| Crystal | Symmetry | System | Functional | Remark | Result |
|---|---|---|---|---|---|
| alpha-quartz SiO<sub>2</sub> | P3<sub>2</sub>21 | complex of a substitutional carbon impurity at the oxygen site and a substitutional carbon impurity at the silicon site (CO–CSi), charge +2, C1 symmetry, local vibrational mode: the 2nd highest of 4, mainly a stretch of O-C | HSE06 at r2SCAN's lattice | its lab check passed, but had no case like this | harmonic wavenumber 1636 cm^-1 |
| otherwise H-covered Si(001)-2×1 | - | gain peak (mostly the antisymmetric As-H stretch of AsH2 bonded to Ge) in the infrared difference spectrum (after less before, reacting groups only, field normal to the surface, 20 cm-1 line width) of the step AsH3(g) → AsH2* + H* (at the two atoms of one dimer (bare Ge and bare Ge)), 2.4 nm² cell | r2SCAN+rVV10 | the product may have lower forms | harmonic wavenumber 2166 cm^-1 |
| β-Si3N4(0001) with 6.0 NH2 and 6.0 NH per nm² | - | band of the antisymmetric N-H stretch of weakly hydrogen-bonded NH2 bonded to Si (one mode per cell) at the reacting site after the step N-H* + SiMe2(NMe2)2 → N-SiMe2(NMe2)* + HNMe2, 1.5 nm² cell | r2SCAN+rVV10 | such values missed their lab check in r2SCAN+rVV10; the product may have lower forms | harmonic wavenumber 3613 cm^-1; harmonic wavenumber ν̃ of the deuterated analogue (D instead of H) 2663 cm^-1 |
| hydroxyl-covered (0001) face of alpha-Al<sub>2</sub>O<sub>3</sub> with 15.3 bridged OH groups/nm² | - | band of the bend of OH bonded to two Al and Hf (the 3rd highest in wavenumber of 3 such; 2 modes per cell) at the reacting site after the step O-H* + Hf(OMe)4 → O-Hf(OMe)3* + MeOH, supercell cross-section 1.4 nm² | rev-vdW-DF2 | such values missed their lab check in r2SCAN+rVV10; the product may have lower forms; less sure, as it couples to atoms that were held | intensity-weighted centroid of the harmonic frequencies 801 cm^-1 |
| InGaZnO<sub>4</sub> | P2/m | complex of a substitutional aluminum impurity at the gallium site and a substitutional nitrogen impurity at the oxygen site (AlGa–NO), Ga and Zn ordered in rows, charge +2, C1 but nearly Cs symmetry, local vibrational mode: the 2nd highest of 4 found about its light atoms | HSE06 at r2SCAN's lattice | its lab check passed, but had no case like this; the defect has a further local mode, which wasn't calculated | harmonic wavenumber 793 cm^-1 |
| ferroelectric orthorhombic HfO<sub>2</sub> | - | complex of a substitutional silicon impurity at the hafnium site and hydrogen in an interstitial position (Si<sub>Hf</sub>–H<sub>i</sub>), charge +1, C1 symmetry, local vibrational mode: the highest of 2, mainly a stretch of O-H | RPBE at r2SCAN's lattice | rough, as the stretch pulls hard on its neighbours | harmonic wavenumber 3262 cm^-1 |
| diamond-cubic Ge | Fd-3m | complex of hydrogen in an interstitial position and oxygen in an interstitial position (H<sub>i</sub>–O<sub>i</sub>), at the measured lattice, charge +1, C2 symmetry, local vibrational mode: the 4th highest of 5 | DFT-r2SCAN | - | harmonic wavenumber 391 cm^-1; harmonic wavenumber with deuterium substituted for the hydrogen atom of the defect 384 cm^-1; ω<sub>harm</sub> (¹⁶O→¹⁸O at defect O) 377 cm^-1 |
| gaseous MnOF⁻ | - | sextet, anion of: fluorooxomanganese | ωB97X-D3(BJ) | - | harmonic frequency 1 of 4 (lowest to highest) 117 cm^-1; harmonic frequency 2 of 4 (lowest to highest) 121 cm^-1; harmonic frequency 3 of 4 (lowest to highest) 493 cm^-1; harmonic frequency 4 of 4 (lowest to highest) 814 cm^-1 |
| 4H-SiC | P6<sub>3</sub>mc | complex of a substitutional beryllium impurity at the silicon site and oxygen in an interstitial position (Be<sub>Si</sub>–O<sub>i</sub>), 4H polytype, charge -2, Cs symmetry, local vibrational mode: the 3rd highest of 5, mostly of atoms other than the defect's O and Be, in a phonon gap | RPBE at r2SCAN's lattice | its lab check passed, but had no case like this | harmonic wavenumber 692 cm^-1 |
| wurtzite AlN | P6<sub>3</sub>mc | complex of hydrogen in an interstitial position and a nitrogen self-interstitial (H<sub>i</sub>–N<sub>i</sub>), charge -2, Cs symmetry, local vibrational mode: the highest of 4 | PBEsol at r2SCAN's lattice | - | ω<sub>harm</sub> (72-site cell, 1 k-point) 1771 cm^-1 |
| hydroxylated m-ZrO<sub>2</sub>(-111) surface (coverages in nm⁻²: terminal OH 2.3, bridging OH 2.3, H<sub>2</sub>O 2.3) | - | band of the bend of OH bonded to two Zr (the lower in wavenumber of 2 such; 3 modes per cell), supercell cross-section 1.3 nm² | DFT-PBEsol | such values missed their lab check in r2SCAN+rVV10 | intensity-weighted centroid of the harmonic frequencies 806 cm^-1 |
| In<sub>2</sub>O<sub>3</sub>(111) (bixbyite, hydroxylated, 3.4 bridging OH/nm²) | - | band of the Si-O stretch of O bonded to two In and Si (one mode per cell) at the reacting site after the step O-H* + SiMe3(NMe2) → O-SiMe3* + HNMe2, supercell cross-section 1.8 nm² | r2SCAN+rVV10 | such values missed their lab check in r2SCAN+rVV10; noisy force constants; the product may have lower forms | harmonic wavenumber 934 cm^-1; harmonic wavenumber ν̃ of the deuterated analogue (D instead of H) 920 cm^-1 |